First-principles data

At the r2SCAN meta-GGA level, NaMg4Sn2 [P4_2/mnm, #136] shows a formation energy of -0.18 eV/atom.
At the r²SCAN+rVV10 level, PtAu2Sn4 [C2/m] shows a ratio of the second-greatest to the greatest of the three principal plasma energies of 0.85, a share of sunlight that a flat surface absorbs of 30 %, a transmittance of daylight through a film 10 nm thick of 17 %, a plasmonic quality −ε1/ε2 at 633 nm of 0.39, a reflectance at 633 nm of 67 % and a contrast of the reflectance between polarisations at 633 nm of 11 points.
According to r²SCAN+U, ScCrO4 [Cmm2, #35] has a volume of 10.9 Å³/atom.
According to r2SCAN meta-GGA, HfTi2Sb [Cmcm] has a bulk modulus of 121 GPa.
According to r2SCAN meta-GGA, AlSiO3 [P-31m, #162] has a bulk modulus of 156 GPa.
According to r2SCAN meta-GGA, HfZr2(20-21) surface [P6/mmm, #191] has a surface energy of 1.95 J/m2.
According to Boltzmann equation in r²SCAN, NdBiO2Cl2 [P4mm, #99] has a share of the lattice thermal conductivity that is tunnelling between modes at 300 K by the Boltzmann equation in r2SCAN of 4.07 %, a ratio of the best direction's lattice thermal conductivity to the worst's at 300 K by the Boltzmann equation in r2SCAN of 3.86, a lattice thermal conductivity in its worst direction at 300 K by the Boltzmann equation in r2SCAN of 1.17 W/(m K), a mean width of the phonons, as a share of their frequency, in r2SCAN at 300 K of 2.3 % and a mean lattice thermal conductivity at 300 K by the Boltzmann equation in r2SCAN of 3.41 W/(m K).
At the HSE06 hybrid DFT level, Cd2HfO4 [C2/m] shows a calculated band gap of 3.25 eV.